CaIn₂Y (No. 123) was studied in r2SCAN, where its ρλ product along the least favorable axis equals 20.2 ×10⁻¹⁶ Ω m².